r2SCAN+D3(BJ) gives Mo3HfN4 (I4/mmm) an E_form of -0.6 eV per atom. DFT (PBEsol) gives AlFe6Ge (P4/mmm) an E_form of -0.2 eV per atom. rVV10 predicts that AsPS3 (Pc) has an E_form of -0.3 eV per atom. r2SCAN+D3(BJ) predicts that SiWO5 (C2/c) has an E_form of -2.6 eV per atom. hybrid DFT (HSE06) predicts that Ta2ZrMoSi2 (Fmm2) has an E_form of -0.6 eV per atom. DFT (r2SCAN) gives AgYSrS2Se (Cmcm) an E_form of -1.8 eV per atom. TPSS gives WTaHf2C4 (Cmmm) (remark: doubtful: it includes the strain energy of another functional's geometry) an E_form of -0.7 eV per atom. SCAN+rVV10 predicts that SnPb2Si (R3m) (remark: doubtful: it includes the strain energy of another functional's geometry) has an E_form of 0.3 eV per atom. rVV10 predicts that HfSiP2 (Pm) has an E_form of -0.6 eV per atom. DFT (PBEsol) gives AlInZnSe3S (P1) an E_form of -0.7 eV per atom. hybrid DFT (HSE06) gives AgCdYCa (F-43m) an E_form of -0.3 eV per atom. DFT (PBEsol) gives Ti3CN2 (P-3m1) an E_form of -1.6 eV per atom. PET-OMat-S (machine-learned potential) gives AgPtW (P4/nmm) an E_form of -0.1 eV per atom. r2SCAN+D3(BJ) gives ordered TiS0.5Se0.5Te (Pm) an E_form of -1.1 eV per atom. optB86b-vdW predicts that AlSnCu (Ima2) has an E_form of 0.0 eV per atom. DFT (r2SCAN) gives ordered Mg0.2Hg0.4Zn0.4Se (I-4m2) an E_form of -0.7 eV per atom. DFT-LDA predicts that ordered Ba0.5Sr0.5WO4 (I-4) has an E_form of -3.0 eV per atom. SCAN predicts that Ru6Hf2C (Fm-3m) (remark: doubtful: it includes the strain energy of another functional's geometry) has an E_form of -0.4 eV per atom. rev-vdW-DF2 gives MoNbCSn (P-3m1) (remark: doubtful: it includes the strain energy of another functional's geometry) an E_form of -0.2 eV per atom. r2SCAN+SOC predicts that Sn5Si3 (Amm2) has an E_form of 0.1 eV per atom. BEEF-vdW gives AlGa2PtLa (Imm2) an E_form of -0.8 eV per atom. r2SCAN+rVV10 predicts that Ta5Al (Cmmm) has an E_form of -0.1 eV per atom. MS2 predicts that InBSb2 (C222) (remark: doubtful: it includes the strain energy of another functional's geometry) has an E_form of 0.5 eV per atom. r2SCAN+SOC gives GaCuHf (P-6m2) an E_form of -0.4 eV per atom.